[r2SCAN] TiNbRu3Al [Amm2], (010) surface, 4.3 Å film: work function Φ = 4.59 eV
[DSH] monoclinic Zn6STe5 [Pm, monoclinic], neutral S_Te center (site 1 of 5), 24-site supercell: calculated widest DOS gap near the Fermi level EF = 1.980 eV, calculated highest occupied to lowest unoccupied eigenvalue gap = 1.980 eV
[r2SCAN] monoclinic Pt5Cu [C2/m, monoclinic]: cell length a = 12.01 Å, unit-cell parameter b = 2.758 Å, lattice constant c = 5.484 Å, density = 19.50 g/cm³, nearest-neighbor distance averaged over all atoms = 2.702 Å, angle β between the conventional lattice vectors a and c = 103.1 deg
[r2SCAN] Ba4InO, (001) film, about 9 Å thick (on the ordered crystal's own axes): calculated bandgap = 0.00 eV